Calculations on a Ta4VGe3(101) slab [I4/mcm] with r²SCAN yield a H adsorption energy (r2SCAN) of -1.05 eV, a N adsorption energy (r2SCAN) of -2.68 eV and a hydrogen adsorption energy minus nitrogen adsorption energy with the r2SCAN meta-GGA functional of 1.63 eV. With r²SCAN, we obtain for Mg2Pd4CdTl [Pbam] a net magnetic moment μ of 0.00 μB/atom. With r2SCAN+rVV10, we obtain for AgMgGaTe3 [Cm] a shear modulus of 14 GPa and a Young's modulus (Y) of 38 GPa. With optB86b-vdW, we obtain for Ta2Se [P4/nmm] a computed band gap E_g of an isolated single layer of 0.00 eV. Calculations on SrAg3As2 [C2/m] with r2SCAN+rVV10, from the elastic constants yield a compressional wave speed in the polycrystal of 3.77 km/s, a v_t (polycrystal) of 1.87 km/s and a Debye characteristic temperature from elastic data of 225 K. Calculations on η-Zr4Cu2O with r2SCAN+rVV10 yield a bulk elastic modulus of 148 GPa. With r²SCAN, we obtain for a FeNiSb4(11-1) slab [P21/c] a work function Φ of 4.64 eV. With r2SCAN+rVV10, we obtain for Sc5Sb4S [R-3m] a bulk elastic modulus of 77 GPa. With r²SCAN, we obtain for a CrTa11N12(13-1) slab [C2] an E_surf of 2.93 J/m². Calculations on C15 GdNi2 with BEEF-vdW yield a density of 9.50 g/cm^3, an E_hull (compound itself excluded from the hull) of -34 meV/atom and a density of states at the Fermi energy of 0.39 per eV per atom. With r²SCAN, we obtain for Eu2VO4 [I4/mmm] a bulk elastic modulus of 164 GPa. Calculations on In4Se3 [Pnnm] with r²SCAN yield a cell volume per atom of 28.6 Å³ per atom. With r²SCAN, we obtain for Fe2Be [I4/mmm] a net magnetic moment μ of 1.59 μB/atom. With r2SCANh, we obtain for Sr4ZrSn5O16 [Cm] a computed minimum direct band gap of 3.70 eV, a computed E_g^SOC of 3.60 eV, a density of 5.33 g/cm^3 and an E_hull (compound itself excluded from the hull) of 155 meV/atom. With the study of doping limits (r2SCAN, against HSE06's band edges), we obtain for Na2PdSe2 [Cmc21] an E_C − E_F at the n-type doping limit of -0.181 eV and a p-type pinning energy relative to the VBM of -0.56 eV. Calculations on a Mg2Al7(0001) slab [P-31m] with r²SCAN yield an E_surf of 0.75 J/m². With r²SCAN, we obtain for Hf4NiRh [F-43m] a shear modulus of 36 GPa and a Young's modulus (Y) of 100 GPa. With r2SCANh, we obtain for Ba8Sr8ZrTi15O48 [Imm2] a cell volume per atom of 12.5 Å³ per atom. Calculations on MgPd2Ag [Fm-3m] with r²SCAN yield a net magnetic moment μ of 0.00 μB/atom. With r2SCAN+rVV10, we obtain for RbSmSe2 [R-3m] a density of 5.22 g/cm^3 and an E_hull (compound itself excluded from the hull) of -168 meV/atom. Calculations on WBe16Sn7Ge8As32 [P-4] with HSE06 yield a computed E_g of 1.08 eV. Calculations on Zr6CuBi2 [P-62m] with r²SCAN yield a computed E_g of 0.00 eV. With r²SCAN, we obtain for V5Au [Cmmm] a cell volume per atom of 14.1 Å³ per atom. With r²SCAN, we obtain for NbMnSi [P-62m] a maximum local moment m_max of 2.82 μB, a saturation magnetic polarisation J_s of 0.00 T, an absolute value of the spin polarization at E_F of 0.00 % and an E(lowest non-FM order) − E(FM) of -80 meV per magnetic atom.